First-principles data

* (110) InSc2N3 surface (I4/mmm), film thickness 9.2 Å: GGA-PBE conduction band minimum below the vacuum level 3.02 eV
* (100) zinc chloride surface (Pna21), film thickness 6.4 Å: TPSS conduction band minimum below the vacuum level 2.73 eV
* ordered Bi2S1.5Se1.5 (C2/m), two-dimensional crystal, 2 ML: PBE+D3(BJ) conduction band minimum below the vacuum level 5.17 eV
* GeSb2Se4, Bi_Sb center (site 2 of 2) in a sheet, substitution level 1/8: vdW-DF-cx (remark: doubtful) conduction band minimum below the vacuum level 5.71 eV
* (11-20) ilmenite-type magnesium metastannate surface (R-3), film thickness 5.3 Å: HSE conduction band minimum below the vacuum level 4.42 eV
* ordered W0.5Mo0.5Se2 (Pmma), two-dimensional crystal, layer number N = 1: PBE+D3(BJ) conduction band minimum below the vacuum level 3.67 eV
* MgAl2H8 (P-3m1), sheet, 3 layers: r²SCAN conduction band minimum below the vacuum level 2.91 eV
* GaAl2P2As (P3m1), (11-20) surface, 3.9 Å film: GGA-PBE conduction band minimum below the vacuum level 3.54 eV
* (101) thallium gallium telluride surface (I4/mcm), film thickness 10.5 Å: HSE06@PBE conduction band minimum below the vacuum level 3.97 eV
* (100) GeSc2Se2Te2 surface (Imm2), film thickness 5.6 Å: GGA-PBE conduction band minimum below the vacuum level 4.15 eV
* Sb2Se2Te (R-3m), two-dimensional crystal, layer number N = 1: PBE+D3 conduction band minimum below the vacuum level 4.62 eV
* (11-20) AlInAsSb surface (P3m1), film thickness 6.5 Å: GGA-PBEsol conduction band minimum below the vacuum level 4.41 eV